First-principles data

Calculations on an isolated system of one neutral germanium atom and one neutral strontium atom (energies in the center-of-mass system, classical scattering by the repulsive branch of the lowest state identified) with scalar-relativistic ωB97M-V (remark: not checked against measurements) yield a diffusion cross-section Q⁽¹⁾ at E = 100 eV of 4.44 Å², a diffusion cross-section Q⁽¹⁾ at E = 300 eV of 2.67 Å², a diffusion cross-section Q⁽¹⁾ at E = 1000 eV of 1.44 Å² and a diffusion cross-section Q⁽¹⁾ at E = 3000 eV of 0.757 Å².
Calculations on aqueous [Ca(NH2OH)(H2O)7]²⁺ (square antiprismatic, singlet, ligand bound by 1 O on N, protonated at amine N; ligand, in any protonation state: hydroxylamine) with B3LYP-D4/C-PCM with no outer waters yield a r(O–H) for the most positive H of 0.970 Å, an E_ZPE of 549.6 kJ/mol and a ligancy of Ca of 8.
With r2SCAN meta-GGA, we obtain for the (Si_Al + V_O) complex in theta-Al2O3 (minimum-energy configuration at every charge state) (remark: not checked against measurements) a minimum principal component of the elastic dipole tensor, charge state +1, Fermi level at the valence band maximum (positive for expansion) of -10.2 eV, a middle eigenvalue of the elastic dipole tensor, charge state +1, E_F at the valence band maximum (positive for lattice expansion) of -5.7 eV and a highest principal component of the elastic dipole tensor, P_max (charge state +1, Fermi level at the valence band maximum, positive for expansion of the host) of 1.4 eV.
With r2SCAN meta-GGA, we obtain for Pca2_1 Hf0.5Zr0.5O2:V with 12.5% V and 3.12% charge-compensating vacancies, both on the cation sublattice (0 GPa, Zr14Hf13V4O64 quasirandom supercell, single configuration) (remark: the polar phase is strongly distorted; linear only in small fields) an average low-frequency dielectric constant at constant strain of 31.9, a static relative permittivity ε_r along the long axis a at constant strain of 22.7, a static relative permittivity ε_r along the b axis at constant strain of 35.8 and an ε_33^S (static, polar axis c) of 37.2.
Calculations on the α-PbO2-type polymorph of TiO2 with 1 Sb-for-Ti and 1 N-for-O substitutions in 8 f.u. (lowest-energy configuration found, zero stress, space group P1) with r2SCAN+rVV10 (remark: not checked against measurements; the α-PbO2-type cell's phonons weren't tested) yield a shortest lattice parameter of 4.566 Å, a length of the intermediate cell axis of 4.928 Å, a longest lattice parameter of 5.528 Å, a V/f.u. of 31.10 Å^3 and a Δr_max from ideal atomic positions of 0.16 Å.
Calculations on a surface Hf atom (bonded to 6 O, and to O of the adsorbate; 2.0 Å below the adsorbate-free surface's top heavy atom) beside intact adsorbed hexafluoroacetylacetone (enol) on hydroxylated (-111) face of monoclinic-phase HfO2 bearing 2.3 terminal and 2.3 bridging OH groups per square nanometer (adsorbate coverage of 0.76 per nm²) with r2SCAN ΔSCF on r2SCAN+rVV10 geometries (remark: its lab check passed, but had no case like this; its calibration, in a metal, may not carry over; at best metastable, as a reacted form is lower; a bond of the surface opens; less sure for a transition metal in a compound) yield a binding energy E_b of the hafnium 4f7/2 level with respect to the vacuum level of the surface without adsorbates (calibrated to one measured line) of 21.39 eV.
Calculations on o-ZrO2 (Pca21) with 6.25 cation % La filled layer by layer into adjacent cation planes stacked along [001] and compensating vacancies at 1.56% of the O positions (fully relaxed (zero stress), Zr30La2O63 supercell, single ferroelectric domain, Voigt axes 1 ∥ long lattice vector and 3 ∥ P counted from fluorite) with DFT (PBEsol) (remark: not checked against measurements) yield an elastic constant C44 of 73 GPa, an elastic constant C55 of 75 GPa and an elastic constant C66 of 105 GPa.
Calculations on a shorted metal-ferroelectric-metal structure of Pca2_1 Hf0.5Zr0.5O2(001) with Ti-terminated TiC(111) as top and bottom electrodes (8 cation layers, ordered alloy, rock-salt TiC strained to match the film, abrupt interfaces, single domain, polarization referenced to cubic fluorite) with RPBE on r2SCAN+rVV10 geometries (remark: the same calculation in HSE06 missed its lab check; the film became distorted at an interface) yield a Schottky barrier for electrons Φ_Bn (P away from the contact) of 0.64 eV, a Schottky barrier for electrons Φ_Bn (P toward the contact) of 0.42 eV, a hole barrier height for polarization directed away from the interface of 3.49 eV and a Φ_p (P pointing toward the interface) of 3.71 eV.
Calculations on the gas-phase reaction Hf2F8 → 2 HfF4 with PBE0-D3(BJ) (remark: not checked against measurements) yield a ΔH_diss(298 K) of 85.4 kJ/mol and a reaction entropy ΔS at T = 298 K and p = 1 bar of 149 J/(mol K).
With HSE06 hybrid DFT, we obtain for the (C_i + O_i) complex in diamond cubic Si in #227 (minimum-energy configuration at every charge state) a relaxation volume in charge state +1 with the Fermi level at the valence band maximum of 16.6 Å^3, a relaxation volume for q = +1, E_F at the CBM of 13.8 Å^3, a minimum dE_f/dε over defect orientations for biaxial tensile strain in the (001) plane, q = +1, E_F at the VBM of -214 meV/%, a largest (most positive) strain derivative of the formation energy among defect orientations, (001) biaxial tension, charge state +1, Fermi level at the valence band maximum of 44 meV/%, a lowest slope of formation energy vs. tensile strain among defect orientations, uniaxial stress along [110], charge +1, Fermi level at the valence band maximum of -158 meV/% and a max ∂E_form/∂ε for [110] uniaxial stress, tension positive, maximum taken over orientations, charge state q = +1, ε_F = VBM of 50 meV/%.
With r2SCAN ΔSCF on r2SCAN+rVV10 geometries, we obtain for an N atom (in H4NSi3; bonded to 3 Si, and to Ir of the surface) of reacted trisilylamine (split into H4NSi3 (on Ir and O) and 5 × H (on Ir)) on 0.25 ML O(fcc)/Ir(111)-(2×2) (adsorbate coverage of 0.98 per nm²) (remark: its lab check passed, but had no case like this; other products may be lower) a N 1s binding energy (referenced to the Fermi level, calibrated to one measured line) of 397.36 eV.
Calculations on the cyclic fragment cyclo[CH2CH2CH2CHCHCH] on Ru/Si-terminated RuSi(110) with CsCl-type structure with rev-vdW-DF2 yield a shortest C–Ru bond length between adsorbate and surface of 2.24 Å and a longest C-C bond length in the adsorbate of 1.53 Å.
With RPBE//rev-vdW-DF2, we obtain for the fragmentation of adsorbed SiCl2SiCl3 into SiCl3 and SiCl2 adspecies on Si-terminated CoSi2(111) (remark: not checked against measurements) a ΔE of reaction with adsorbates at infinite separation of -0.63 eV.
Calculations on GaEt3 adsorbed on bare anatase TiO2(101) (undissociated, 0.86 molecules/nm²) with ωB97M-V//r2SCAN+rVV10 (remark: not checked against measurements) yield an adsorption energy (negative if bound) of -1.42 eV.
Calculations on the reaction O-H* + Ru(EtCp)2 → O-Ru(EtCp)* + EtCpH (Ru(EtCp)2 = bis(ethylcyclopentadienyl)ruthenium) at a full inhibitor layer of HCOOH (bound by HCOOH + OH* → CHO2* + H2O; 1.4 per nm²), less one molecule per cell, on model SiOCH: methylated a-SiO2, 2.8 Si-CH3 nm⁻², 1.4 OH nm⁻² (1.45 nm² surface unit cell, gas-phase pressure of 10 Pa) with transition-state theory on r2SCAN+rVV10 (remark: not checked against measurements; one patch of a glass that a learned potential made; the slab may have a lower form; with estimated vibrations) yield a log10[k_des(product) (s⁻¹)] at 250 °C of 6.5 and a log10 of the reactive sticking probability at 250 °C of -23.9.
Calculations on Cl_i in tetragonal MgF2 with r2SCAN meta-GGA (remark: the spin is unsure; a lower state may be missing; the guest may have taken a host atom's site) yield a number of unpaired electrons (q = +3) of 0.0, a number of unpaired electrons (q = +2) of 1 and a μ_Cl in the PAW sphere at defect charge state q = +2 of 0.49 μ_B.